First-principles data

Calculations on Ba2Zn2GeSi (P-6m2) with SOGGA yield an electronic density of states near the Fermi level (within about 0.4 eV) of 0.423 states/eV per atom.
Calculations on Hf substituting for Cr in C11b Cr2Al (I4/mmm) (1 in 18) with r2SCAN+rVV10 yield an electronic density of states near the Fermi level (within about 0.4 eV) of 0.719 states/eV per atom.
With HISS, we obtain for Ge substituting for Pd in TiPd2 (I4/mmm) (1 in 18) an electronic density of states near the Fermi level (within about 0.4 eV) of 0.316 states/eV per atom.
With HSE06, we obtain for orthorhombic GeSi₃W₂ (Immm) an electronic density of states near the Fermi level (within about 0.4 eV) of 0.078 states/eV per atom.
With HSEsol, we obtain for cubic CoPt₇ (Fm3̄m) an electronic density of states near the Fermi level (within about 0.4 eV) of 0.583 states/eV per atom, a spin polarisation of the electronic states near the Fermi level of -25.25 % and a largest atomic spin magnetic moment of 2.511 Bohr magnetons.
With PBEsol, we obtain for Al substituting for Sn in TiPt6Sn (P4/mmm) (1 in 4) an electronic density of states near the Fermi level (within about 0.4 eV) of 0.424 states/eV per atom.
With r2SCAN, we obtain for V_{N}× (site 5 of 6) in trigonal HfN₆Ti₄Zr (P3m1) (48-site supercell) an electronic density of states near the Fermi level (within about 0.4 eV) of 0.388 states/eV per atom.
Calculations on Ga_{Al} (next to 6 Al, 6 Ni and 2 Pt) in orthorhombic Al₃Ni₂Pt (Pmmm) (1 in every 12 substituted) with HSE06 yield an electronic density of states near the Fermi level (within about 0.4 eV) of 0.299 states/eV per atom.
With LDA, we obtain for Se_{Te} (site 1 of 4) in hexagonal Mo₂NbTe₈W (P6̄m2) (1 in every 32 substituted) (remark: doubtful: the cells may differ in a second way, such as a distortion that only some of them made, so their differences needn't come from the stated change) an electronic density of states near the Fermi level (within about 0.4 eV) of 0.323 states/eV per atom.
With HSE12s, we obtain for Se_{As} in tetragonal AsSbSc₂ (P4/mmm) (1 in every 8 substituted) an electronic density of states near the Fermi level (within about 0.4 eV) of 0.133 states/eV per atom.
With HSE06, we obtain for Bᵢ× in orthorhombic AsS₂Y₃ (Immm) (30-site supercell) an electronic density of states near the Fermi level (within about 0.4 eV) of 0.303 states/eV per atom.
Calculations on tetragonal FeNi₉Zr₂ (P4/mmm) with r2SCAN yield an electronic density of states near the Fermi level (within about 0.4 eV) of 0.351 states/eV per atom, a spin polarisation of the electronic states near the Fermi level of -47.27 % and a largest atomic spin magnetic moment of 3.351 Bohr magnetons.
With LDA, we obtain for trigonal CuMg₃RhY₃Zn (P3) an electronic density of states near the Fermi level (within about 0.4 eV) of 0.792 states/eV per atom.
With BEEF-vdW, we obtain for monoclinic BiGeTe₂Y₄ (P2/m) an electronic density of states near the Fermi level (within about 0.4 eV) of 0.317 states/eV per atom.
With HISS, we obtain for Nb substituting for Zr in ZrNiGa (P-62m) (1 in 9) an electronic density of states near the Fermi level (within about 0.4 eV) of 0.297 states/eV per atom.
With PBEsol, we obtain for rhombohedral Al₉Cu₄Pt₂ (R3) an electronic density of states near the Fermi level (within about 0.4 eV) of 0.234 states/eV per atom.
With rev-vdW-DF2, we obtain for Sr2Cu3Al6 (P-62m) (remark: doubtful) an electronic density of states near the Fermi level (within about 0.4 eV) of 0.424 states/eV per atom.
Calculations on a neutral Si-on-Pd antisite (11-fold site) in YPd5Si (P4/mmm) (28-atom cell) with LAK yield an electronic density of states near the Fermi level (within about 0.4 eV) of 0.287 states/eV per atom.
Calculations on Cu_{Pd}× (site 1 of 3) in rhombohedral CuO₆Pd₃ (R3) (40-site supercell) with PBEsol yield an electronic density of states near the Fermi level (within about 0.4 eV) of 0.560 states/eV per atom.
Calculations on Ru_{Co} in cubic AlCoFeNi (F4̄3m) (1 in every 8 substituted) with LDA yield an electronic density of states near the Fermi level (within about 0.4 eV) of 1.041 states/eV per atom, a spin polarisation of the electronic states near the Fermi level of -55.25 % and a largest atomic spin magnetic moment of 2.562 Bohr magnetons.
With HSE12s, we obtain for Ca_{La} (9-fold site) in monoclinic Ge₃La₂Pt₂ (P2₁/m) (1 in every 8 substituted) an electronic density of states near the Fermi level (within about 0.4 eV) of 0.301 states/eV per atom.
Calculations on Cu_{Ni}× in monoclinic AlCu₂Ni (Cm) (36-site supercell) with r2SCAN yield an electronic density of states near the Fermi level (within about 0.4 eV) of 0.438 states/eV per atom.
Calculations on tetragonal AgCuSc₄ (P4/mmm) with r2SCAN (remark: doubtful) yield an electronic density of states near the Fermi level (within about 0.4 eV) of 0.864 states/eV per atom.
Calculations on Ru_{W}× in cubic RuTa₂W (Fm3̄m) (32-site supercell) with N12 yield an electronic density of states near the Fermi level (within about 0.4 eV) of 0.519 states/eV per atom.
Calculations on Zr_{Ca} (next to 6 Ga and 2 Ni) in triclinic Ca₃Ga₃Ni (P1̄) (1 in every 12 substituted) with PBEsol yield an electronic density of states near the Fermi level (within about 0.4 eV) of 0.637 states/eV per atom.
Calculations on a neutral Cu vacancy (site 2 of 2) in La2Cu3Ge (Fmmm) (36-atom cell) with r2SCAN yield an electronic density of states near the Fermi level (within about 0.4 eV) of 0.630 states/eV per atom.
Calculations on Cd_{Mg} in hexagonal Ag₆BiMg (P6̄m2) (1 in every 6 substituted) with r2SCAN+SOC yield an electronic density of states near the Fermi level (within about 0.4 eV) of 0.304 states/eV per atom.
With LDA, we obtain for a neutral Ba vacancy in Ba2AuTe2F2 (P-4m2) (28-atom cell) an electronic density of states near the Fermi level (within about 0.4 eV) of 0.518 states/eV per atom.
With r2SCAN, we obtain for monoclinic NP₃Ru₂ (Pm) an electronic density of states near the Fermi level (within about 0.4 eV) of 0.162 states/eV per atom and a ΔH_mix relative to RuN₂ (Pnnm) and RuP₂ (Pnnm) of 131.0 meV per atom.
Calculations on trigonal CHf₆O₂ (P3̄1m) with LAK yield an electronic density of states near the Fermi level (within about 0.4 eV) of 0.599 states/eV per atom.
Calculations on Bi substituting for Ni in HfNi2Si2 (I4/mmm) (25% Bi) with PBEsol yield an electronic density of states near the Fermi level (within about 0.4 eV) of 0.461 states/eV per atom.
Calculations on tetragonal Au₄Cu₄Ru (I4/mmm) with r2SCAN yield an electronic density of states near the Fermi level (within about 0.4 eV) of 0.587 states/eV per atom, a spin polarisation of the electronic states near the Fermi level of -44.81 % and a largest atomic spin magnetic moment of 1.331 Bohr magnetons.